First-principles data

Compound, Symmetry, System, Functional, Remark, Result
(110) tetragonal Co1 Pd1 V2 surface, "P4/mmm, No. 123", film thickness 5.5 Å, r2SCAN+rVV10, -, surface energy σ 2.78 J m⁻²
(100) tetragonal B1 H4 K1 surface, "P4_2/nmc, No. 137", film thickness 9.3 Å, SG4, -, electron affinity χ 0.96 eV
cubic Fe13 Ge3, "Pm-3m, No. 221", "Cu_Ge defect, substitution level 1/6", MACE-MPA-0 (machine-learned potential), -, ΔE_sub 1.14 eV
(100) tetragonal Mg2 Ru2 Sn1 surface, "P4/mbm, No. 127", film thickness 9.9 Å, r2SCAN meta-GGA, -, work function 3.88 eV
monoclinic Ge1 Ni3 S2 Se2, "C2, No. 5", "Au_Ni defect (site 2 of 2), substitution level 1/12", r2SCAN meta-GGA, -, ΔE_sub 1.00 eV
LiLa2RuO6, P21/c, "neutral La vacancy, 40-atom cell", HISS, not the ground state, calculated highest occupied to lowest unoccupied eigenvalue gap 1.662 eV; net μ_spin per cell 9 Bohr magnetons; maximum local spin moment 1.866 Bohr magnetons
trigonal Al1 O9 Sr3 Ti2, "P-3m1, No. 164", -, r2SCAN meta-GGA, -, lattice constant a 5.473 angstrom; c 6.706 angstrom
monoclinic Au4 In2 Sb1, "P2_1/m, No. 11", "neutral V_In defect (8-fold site), vs. pure elements, 28 atoms/cell", r2SCAN meta-GGA, -, E_f 1.10 eV
trigonal Al3 Pt2, "P-3m1, No. 164", "Hf_Al defect (6-fold site), substitution level 1/18", HSE06 hybrid DFT, -, ΔE_sub 1.02 eV
trigonal Fe1 I1 O6 Rb1, "P312, No. 149", -, DFT (PBEsol), -, elastic stiffness c44 13.95 GPa; maximum local spin moment 1.638 Bohr magnetons; ν_VRH 0.294; longitudinal sound speed in the polycrystalline material 4.616 km/s; v_t (polycrystal) 2.493 km/s; Debye temperature derived from elastic moduli 332.8 K
rhombohedral ordered Mg0.25Zn0.75InAsSe, "R3m, No. 160", -, SOGGA, -, ΔE_mix vs. R3m ZnInAsSe and R3m MgInAsSe 1.960 meV per atom
triclinic ordered La2YP0.5Sb2.5, "P-1, No. 2", -, HSE06 hybrid DFT, -, calculated E_gap 0.00 eV
tetragonal Hg4 Pd3 Zr1, "I4/mmm, No. 139", -, r2SCAN meta-GGA, -, N(E) within ~0.4 eV of E_F 0.772 states/eV per atom; VRH shear modulus G 21.89 GPa; E_VRH 61.73 GPa; ν_VRH 0.410; longitudinal sound speed in the polycrystalline material 3.280 km/s; v_t (polycrystal) 1.283 km/s
(110) tetragonal Fe1 Pd1 Pt4 surface, "P4/mmm, No. 123", film thickness 3.9 Å, DFT (PBEsol), -, work function 5.53 eV
Sr2Ag6Sn, P-3m1, -, DFT (PBEsol), without LO-TO splitting, top zone-centre optical mode 160 cm⁻¹
hexagonal Pd3 Pt1, "P-6m2, No. 187", "Ir_Pt defect, substitution level 1/9", DFT (PBEsol), -, ΔE_sub 0.37 eV
monoclinic Al4 Co3 Cu1, "P2/m, No. 10", -, DFT (PBEsol), -, average volume per atom 11.9 Å^3/atom
orthorhombic ordered Ta0.25Nb0.75Pt3, "Fmm2, No. 42", -, r2SCAN meta-GGA, -, mean interatomic distance between niobium and its 12 nearest neighbouring atoms 2.805 angstrom
tetragonal ordered In0.8Al0.2P0.2As0.8, "I-4m2, No. 119", -, DFT (PBEsol), -, elastic stiffness c33 85.83 GPa; elastic stiffness c44 39.10 GPa; ν_VRH 0.289; empirically estimated Vickers hardness 4.505 GPa; longitudinal sound speed in the polycrystalline material 4.429 km/s; v_t (polycrystal) 2.412 km/s
(0001) trigonal Ca2 Pd6 Sn1 surface, "P-3m1, No. 164", film thickness 11.9 Å, HSE06 hybrid DFT, doubtful: it includes the strain energy of another functional's geometry, surface energy σ 0.81 J m⁻²
Hf2GaN, P63/mmc, "(10-10) surface, 8.3 Å film", DFT (PBEsol), -, calculated E_gap 0.00 eV
orthorhombic Ni5 Pd2 Pt1, "Pmm2, No. 25", "neutral V_Ni defect (site 4 of 5), 32-atom supercell", EV93, -, N(E) within ~0.4 eV of E_F 1.359 states/eV per atom; degree of spin polarisation around E_F -63.75 %; net μ_spin per cell 18.34 Bohr magnetons; maximum local spin moment 0.835 Bohr magnetons
tetragonal In4 Sc5 Zr1, "P4/mmm, No. 123", -, MACE-MPA-0 (machine-learned potential), doubtful: it relaxed to a cell whose proportions differ from the given one's by over 8%, formation enthalpy -0.36 eV per atom
Co4Cu, -, "(110) film, about 12 Å thick ({210} on the underlying cubic axes), with Ni for the outermost Co", HSE06 hybrid DFT, -, calculated E_gap 0.00 eV